According to mTASK, the barium tantalum niobium oxide BaTaNbO6 (Cm) (remark: doubtful) has a directionally averaged hole effective mass (harmonic mean) of 1.319 m0.
According to mBJ, NaMg4PAs2 (P4/mmm) (remark: doubtful) has a directionally averaged hole effective mass (harmonic mean) of 0.598 m0.
According to AM05, La2Te3 (R-3c) has a directionally averaged hole effective mass (harmonic mean) of 0.571 m0.
At the DFT (PBEsol) level, the beryllium lead zinc telluride Be2PbZnTe4 (P3m1) (remark: doubtful: the gap is so narrow that the bands may be inverted) shows a directionally averaged hole effective mass (harmonic mean) of 0.397 m0.
According to mBJ, Mg2Hg2TeSe3 (Fmm2) has a directionally averaged hole effective mass (harmonic mean) of 0.392 m0.
According to HSE06 hybrid DFT, the sodium indium gallium sulfide NaInGa2S4 (I4/m) has a directionally averaged hole effective mass (harmonic mean) of 1.679 m0, a VRH shear modulus G of 9.51 GPa, a VRH Young's modulus of 25.87 GPa, a highest Γ-point phonon frequency of the simulation cell of 384.8 1/cm and a Poisson's ratio (Voigt–Reuss–Hill average) of 0.360.
At the DFT (PBEsol) level, K2CdThTeS3 (Pm) shows a directionally averaged hole effective mass (harmonic mean) of 0.533 m0, a VRH shear modulus G of 13.47 GPa, a VRH Young's modulus of 35.46 GPa, a highest Γ-point phonon frequency of the simulation cell of 275.3 1/cm, an energy of mixing ΔE_mix (reference states: K2CdThTe4 and K2CdThS4, both in space group P2/m) of -13.68 meV/atom and a Poisson's ratio (Voigt–Reuss–Hill average) of 0.316.
At the r2SCAN meta-GGA level, NaLiMgS2 (P3m1) (remark: doubtful) shows a directionally averaged hole effective mass (harmonic mean) of 1.106 m0.
According to TASK, the lanthanum yttrium molybdenum nitride LaYMo2N6 (Pm) (remark: doubtful) has a directionally averaged hole effective mass (harmonic mean) of 0.951 m0.
According to DFT (PBEsol), Li4NI (R-3m) (remark: doubtful) has a directionally averaged hole effective mass (harmonic mean) of 0.882 m0.
At the MS-PBEl level, ZnGaAlS3O (P1) shows a directionally averaged hole effective mass (harmonic mean) of 1.191 m0.
According to TASK, ordered K0.5Na0.5SbO2 (C2) (remark: doubtful) has a directionally averaged hole effective mass (harmonic mean) of 1.772 m0.